DFT results

Q: What does PBEsol give for SrCaTi2O6 (Fm-3m)?
A: The mean atomic volume is 11.6 Å^3/atom.